Calculated properties

[r²SCAN+rVV10] monoclinic (P21/c) Hf0.5Zr0.5O2 with Eu on 18.8% of the cation sites and compensating vacancies on 4.69% of the O sites, stress-free, one quasi-random Hf13Zr13Eu6O61 cell: angle between the a and c axes of the monoclinic cell (β) = 98.3 degrees, volume per cation site = 35.99 Å³
[r²SCAN+rVV10] Si-doped m-ZrO2 (P21/c), 3.12 cat% Si, stress-free, one quasi-random Zr31SiO64 cell: angle between the a and c axes of the monoclinic cell (β) = 99.2 degrees, volume per cation site = 35.02 Å³